GaAlP2 [Pmn21] | DFT-LDA | formation energy from the elements: -0.52 eV per atom
CaY$_2$Te$_3$ [P$\bar{3}$m1] | rMS-RPBEl | formation energy from the elements: -1.47 eV per atom
Nb$_2$TiAlC$_2$ [P6$_3$mc] | N12 | formation energy from the elements: -0.72 eV per atom
Be$_2$Sn$_2$PAs$_3$ [C2] | DFT (PBEsol) | formation energy from the elements: -0.18 eV per atom